α-quartz SiO2(0001) slab with geminal silanols at 9.7 per nm², band of the antisymmetric Hf-Cl stretch of Cl bonded to Hf (2 modes per cell) at the reacting site after the step O-H* + HfCl4 → O-HfCl3* + HCl, simulation cell of 1.4 nm² by GGA-PBEsol (remark: such values missed their lab check in r2SCAN+rVV10; the product may have lower forms; less sure, as it couples to atoms that were held) -> harmonic band position averaged over modes with intensities as weights 369 cm-1